reduced-density amorphous InGaZnO4 (ρ = 5.24 g cm⁻³), O atom (neighbours Zn at 1.83 Å (which has 3 O), Zn at 1.86 Å (4 O), Zn at 1.91 Å (4 O); 2.89 Å from the defect) at an O vacancy (charge +2; the missing O was bonded to 1 In, 1 Ga and 1 Zn; nearest metals Zn at 2.2 Å, Ga at 3.0 Å, Zn at 3.4 Å, In at 3.4 Å and Zn at 3.4 Å) by LAK ΔSCF on r²SCAN geometries (remark: not checked against measurements; a learned potential made the glass; the structure isn't a minimum in HSE06; includes a lasting rearrangement of the glass; without the cell's charged background, about 0.2 eV higher per unit of positive charge) => O 1s BE shift vs. mean O BE of the defect-free film -1.01 eV